DFT results

V_O defect in the TiN(111)–m-HfO2(001)–TiN(111) sandwich, 0.9 Å from the electrode's outer plane at interface 2, at a site bonded to 1 Hf + 3 Ti, 6.3×10¹³ per cm² / DFT (r2SCAN) (remark: one site in one model; not checked against measurements) / formation energy at the electrode's Fermi level (against O2 molecules) 5.27 eV / scavenging energy to move this site's O into the electrode (negative if favourable) (on an inner site of the electrode's N, which is pushed towards the interface or into it) 5.19 eV / scavenging energy to move this site's O into the electrode (negative if favourable) (in a vacancy of N that the electrode already has) 0.43 eV / energy to move this site's O to the nearer interface (negative if favourable) -0.42 eV